When MgO$_4$Sn$_2$Zn [P4/mmm, no. 123] is calculated with MACE-MPA-0 (machine-learned potential) (remark: doubtful: the cell and its end members may not have kept one structure), the mixing energy relative to Mg$_3$ZnO$_4$ and Sn$_3$ZnO$_4$ in the Pm$\bar{3}$m structure is 159.4 meV per atom.